Calculated properties

When a sheet of Re3Se4Cl [P-1] (1 layer) is calculated with DFT (LDA), the conduction band minimum below the vacuum level is 5.3 eV.
We ran DFT-PBE on the (11-20) surface of InGaAl2N4 [P3m1] (6.5 Å film) and found that its computed Eg^dir is 1.476 eV.
When a sheet of CdI2-type MgI2 [P-3m1] (2 layers) is calculated with PBE+D3(BJ), the energy of cleavage is 0.2 J/m².
When the (10-10) surface of AgHF2 [R-3m] (8.9 Å film) is calculated with DFT-HSE06, the E_vac − E_VBM is 7.7 eV.
We ran r²SCAN+D3(BJ) on WMoS2Te2 [Cm] and found that its hole effective mass (harmonic mean over directions) is 0.868 mₑ.
When a (11-20) film of CoNiSi4 (about 9 Å thick ({110} on the underlying cubic axes)) is calculated with DFT-PBE, the WF is 5.0 eV.
When the (100) surface of CoCu [C2/m] (8.2 Å film) is calculated with DFT-PBE, the WF is 4.9 eV.
We ran HSE06@PBE on SnHfO3 [R-3] and found that its computed bandgap energy is 3.0 eV.